First-principles data

PBEsol on r²SCAN+rVV10 geometries predicts that a free-standing (110)-cut membrane of rutile-structured TiO2 (P42/mnm) comprising 6 cationic layers (Lu-doped on Ti sites in a 2×1 cell, 2 Lu and 1 O vacancy per 38 Å² cell, bare, dopants in the outermost cation layer) (remark: not checked against measurements) has a solution energy (taking up bixbyite Lu2O3 and giving off rutile TiO2) of 0.548 eV per Lu and a change in E_vac(dopant side) − E_vac(far side) due to doping of -0.53 eV.